{"formula": "Al4P2BiAs", "sg": "I-4", "xc": "rSCAN", "computed band gap [eV]": 1.21}
{"formula": "ScInS2", "sg": "#194", "case": "P-on-S substitution, 1 out of 16", "xc": "AM05", "remark": "doubtful: it includes the strain energy of another functional's geometry", "energy of substitution [eV]": 2.39}
{"formula": "Nb4Pd3Pt9", "sg": "#8", "xc": "PET-OMat-S (machine-learned potential)", "G_Hill [GPa]": 89.67, "Hill-averaged Young's modulus [GPa]": 238.3, "ω_max(Γ) of the simulation cell [1/cm]": 200.8, "ΔE_mix vs. Pmmn NbPt3 and Pmmn NbPd3 [meV/atom]": -13.56, "ν_VRH": 0.329, "v_L (polycrystal) [km s⁻¹]": 4.688}
{"formula": "La2Pd3NiGa2", "sg": "#156", "xc": "vdW-DF2", "density of states within about 0.4 eV of the Fermi energy [states/eV per atom]": 0.614}